{"formula": "Si(100)-(2×1):F with one F on each dimer atom", "case": "etch step (*Si)2(*SiF)Si• + CF4(g) → (*Si)2(*SiF)SiF + CF3(g) (the dangling bond taking F from CF4), cell area 1.18 nm²", "xc": "RPBE//r2SCAN+rVV10", "remark": "not checked against measurements", "adsorption energy before reaction (negative if bound) [eV]": 0.20, "reaction energy (from the separated reactants to the separated products) [eV]": -0.18, "reaction energy (from the separated reactants to the adsorbed products, before desorption) [eV]": 0.05, "desorption energy of the gaseous product [eV]": -0.23}
{"formula": "α-cristobalite SiO2(101) with 4.9 F per nm²", "case": "ligand transfer F* + Ga(CH3)3 → CH3* + GaF(CH3)2, which hands CH3 to a top Si atom (originally bonded to 3 O and 1 F), 1.63 nm² cell", "xc": "RPBE//r2SCAN+rVV10", "remark": "not checked against measurements", "adsorption energy before reaction (negative if bound) [eV]": 0.25, "reaction energy (from the separated reactants to the separated products) [eV]": -0.01, "reaction energy (from the separated reactants to the adsorbed products, before desorption) [eV]": 0.51, "desorption energy of the gaseous product [eV]": -0.51}